First-principles data

Task: estimate the r2SCAN+rVV10 result for a vertical tellurium dioxide/hafnium disulfide heterostructure of monolayers.
Answer: adhesion energy 14.5 meV Å⁻², interlayer distance d 3.05 Å and interface dipole potential step -0.0731 eV

Task: estimate the r2SCAN with HSE06 band edges result for the Au3Tl/zirconia interface (remark: a learned potential made the glass; doubtful).
Answer: hole Schottky barrier 3.49 eV